First-principles data

Formula & Theory & Remark & Adsorption energy from the free atom (negative if bound) [eV] \\
\hline
one adsorbed P atom on an Cu(111) substrate & r²SCAN+rVV10 & not checked against measurements & -3.856 \\